DFT results

With DD-RSH-CAM, we obtain for Y on W's site in WO3 (space group P21/c) (remark: this charge state isn't settled) a minimum Y–O interatomic distance in charge state -1 of 2.10 Å, an off-center displacement of Y (charge state -1) of 0.18 Å, a minimum Y–O interatomic distance in charge state -3 of 2.11 Å and an off-center displacement of Y (charge state -3) of 0.10 Å.

With DD-RSH-CAM, we obtain for Y on Zr's site in HfZrO4 (space group P21) (an ordered alloy) a minimum Y–O interatomic distance in charge state +1 of 2.14 Å, an off-center displacement of Y (charge state +1) of 0.14 Å, a minimum Y–O interatomic distance in charge state -1 of 2.16 Å and an off-center displacement of Y (charge state -1) of 0.05 Å.

Calculations on an Y dopant on a Zr site in m-O2Zr with HSE06 (remark: this charge state isn't settled) yield a minimum Y–O interatomic distance in charge state +1 of 2.18 Å, an off-center displacement of Y (charge state +1) of 0.19 Å, a minimum Y–O interatomic distance in charge state -1 of 2.18 Å and an off-center displacement of Y (charge state -1) of 0.04 Å.